First-principles data

Compound, Space group, System, Method, Remark, Defect formation energy [eV]
W3Si5C8, "Cm, monoclinic", "neutral vacant W site (Va_W) (site 3 of 3), pure-element reservoirs, 32-atom supercell", optPBE-vdW, doubtful: it includes the strain energy of another functional's geometry, 0.9